crystal  space group  theory  formation energy [eV/atom]  experiment
CdS  P63/mmc  r²SCAN  -0.73  CdS (α (hexagonal), P63mc): formation enthalpy = -162 kJ/mol (298 K)